DFT results

We ran r2SCAN on ordered BaPtZn0.75Cd0.25 (Imm2) and found that its mean Cd–neighbor distance (3 nearest neighbors) is 2.711 Å.